Computed values

1. Sn6Cu3NiCo2 (R-3, #148), 8 GPa: r2SCAN meta-GGA dilatation ΔV/V -6.068 %
2. ScMoN3 (Cmcm), on the lattice of YMoN3: PET-OMAD-S (machine-learned potential) (remark: without LO-TO splitting) highest-frequency Γ mode without LO–TO splitting 860 cm⁻¹
3. CuSnSeS2 (C2/m): rVV10 B_0 32 GPa
4. PbGeSi4 (Cm): r2SCAN+rVV10 (remark: doubtful: it includes the strain energy of another functional's geometry) ΔE_f 0.17 eV atom⁻¹
5. phi-In2Ag (I4/mcm, #140): HSE06 hybrid DFT (remark: doubtful: differences from other cells or methods may come from unequal k-meshes, smearings or other settings; without LO-TO splitting) highest-frequency Γ mode without LO–TO splitting 175 cm⁻¹
6. Al4AsSbBi2 (P2/m, #10), 0.5 GPa: N12 electronic density of states near the Fermi level (within about 0.2 eV) 0.404 states/eV per atom
7. Mg2K2Si2O7 (P-31m, #162): DFT (PBEsol) (remark: without LO-TO splitting) highest-frequency Γ mode without LO–TO splitting 915 cm⁻¹
8. PbSb2O6 (C2/m), on the lattice of PbV2O6: evGW0@r2SCAN computed direct band gap 2.729 eV
9. Ti2VC2Si (P3m1): DFT (PBEsol) lowest zone-center optical phonon frequency (negative if imaginary) 97.08 cm⁻¹, phonon contribution to the basal-plane electrical resistivity at room temperature 15.17 uOhm cm, c-axis electron-phonon resistivity at room temperature 34.96 uOhm cm, electron-phonon coupling strength λ 0.235, electronic mean free path ℓ at room temperature 10.77 nm
10. Pd2Pt3 (P-3m1, #164): SevenNet-l3i5 (machine-learned potential) arithmetic mean of the Voigt and Reuss shear moduli 54.73 GPa, modulus of elasticity (Hill average) 150.3 GPa, elastic stiffness coefficient c11 296.4 GPa, elastic stiffness coefficient c12 173.1 GPa, elastic stiffness coefficient c13 145.6 GPa, elastic stiffness coefficient c33 264.2 GPa
11. TiZrAs (I4/mmm, #139), 5 GPa: DFT (PBEsol) lowest zone-center optical phonon frequency (negative if imaginary) 123.4 cm⁻¹
12. Ba2Zn4AlGaSn2 (Amm2): r2SCAN meta-GGA atomic volume 24.0 Å³ per atom
13. ZnTi2Si (P4/mmm, #123): HSE06 hybrid DFT ΔE_f -0.40 eV atom⁻¹
14. NiPb2N2 (Fmmm, #69): r2SCAN+rVV10 net magnetic moment μ 0.00 μB/atom
15. RuCaAs (P-6m2, #187): HSE06 hybrid DFT (remark: doubtful: it includes the strain energy of another functional's geometry) ΔE_f -0.52 eV atom⁻¹
16. Nb2Ba2O7 (C2/m, #12), -3% uniaxial deformation along [010]: r2SCAN meta-GGA static relative permittivity 8.0